DFT results

RPA+rSE@PBEsol//r2SCAN+rVV10 gives SiH2Cl2 adsorbed on fluorinated α-Al2O3(0001), with 15.3 bridging F per nm² (coverage 0.73 per nm², intact) (remark: not checked against measurements) a ΔE_ads (negative means binding) of -0.23 eV.